A Ga atom (neighbours O at 1.82, 1.86 and 2.01 Å; H at 1.52 Å; nearest metal Ga at 2.97 Å; 1.52 Å from the defect) at interstitial H (charge -1; as H on metal; nearest metals Ga at 1.5 Å, Ga at 2.2 Å, Ga at 2.6 Å, Ga at 3.2 Å and Ga at 3.3 Å) in In-Ga-O in the amorphous phase (In:Ga at. ratio 1:5) was studied in r2SCAN (remark: such values missed their lab check; a learned potential made the glass; usually not the lowest form at this charge), where its C_Q (e²qQ/h) of ⁷¹Ga equals 33.7 MHz and its EFG tensor asymmetry equals 0.59. An O atom (bonded to 2 Ga and 1 Zn; 2.79 Å from the defect) at interstitial H (charge -1; as a hydroxyl; nearest metals Zn at 2.4 Å, Zn at 2.4 Å, Ga at 2.8 Å, In at 2.9 Å and Ga at 3.0 Å) in amorphous InGaZnO_x (In/Ga/Zn molar ratio 2/1/1) was studied in LAK on r2SCAN geometries (remark: such values missed their lab check; a learned potential made the glass; it may ionize in a larger cell; metals trap two of the electrons, and in HSE06 such forms are almost never as stable as charge +1), where its ¹⁷O quadrupolar coupling constant C_Q equals 4.45 MHz. A Sb–Au defect pair (Sb_Si–Au_Si) in c-elemental silicon (charge 0, spin 1, about C3v symmetry, nucleus: Si with 3 Si at 2.33 to 2.35 Å and 1 Sb at 2.53 Å, 4.17 Å from the atom with the most spin, mean of 3 alike) was studied in PBEsol on HSE06 geometries (remark: the ground state is unsure), where its Voronoi spin population of the atom equals 0.017 electrons. adsorbed Ru(acac)2(CO)₂ → adsorbed Ru(acac)(CO)₂ + adsorbed acac on Ru(101̄5) pre-covered by CH₃ at 4.1 nm⁻² (1.69 nm² cell, acac: acetylacetonate) was studied in rev-vdW-DF2 (remark: this method missed its lab check on clean surfaces' barriers; DFT didn't follow the whole path), where its barrier height from the adsorbed reactant to the transition state equals 0.65 eV. Gallium atoms randomly occupying aluminum lattice sites in cubic ruthenium monoaluminide (RuAl) (#221) (6.1 defects per 100 lattice sites, i.e. 12% of the Al sublattice) was studied in PBEsol, where its Fermi-level DOS per atom equals 0.78 states/(eV atom). A Zn–Li defect pair (Zn_Ga–Li_Ga) in hexagonal gallium mononitride (N↑ − N↓ equivalent to 1 μB at q = 0 and 2 μB at q = -1, higher-lying local minimum at q = -1) was studied in r2SCAN + one-dimensional multiphonon theory with HSE06 coupling (remark: the spin is unsure; other routes probably dominate; such values missed their lab check badly, and real capture can be far faster), where its direct NMP hole capture cross section, 300 K, charge state -1 equals 5.3e-20 cm². a bilayer of GaSe-type Ga2SSe (S-Ga-Ga-Se from the bottom) on ZrS2 in AbC CbbC stacking (stacking sequence read from the bottom up, capital letters denote anions, lattice-matched by strain) was studied in r2SCAN+rVV10 (remark: not checked against measurements), where its energy relative to AbC AccA stacking equals 70.27 meV per unit cell, its interlayer spacing d (between the facing atomic planes) equals 3.680 Å and its electrostatic potential step Δφ across the slab (vacuum above minus below) equals 349.9 mV. Within r2SCAN+rVV10, perovskite SrTiO3 with 4 Ca for Sr and 4 Zr for Ti in 8 formula units (one quasi-random cell, stress-free, space group P1) (remark: not checked against measurements) is found to have a Ca effective coordination number of 7.3, a Δr_max(Ca) from the ideal site of 0.31 Å, a mean Ti–X distance (X = bonded atom) of 1.953 Å, a shortest Ti bond length of 1.845 Å, a Ti effective coordination number of 5.5 and a Δr_max(Ti) from the ideal site of 0.13 Å.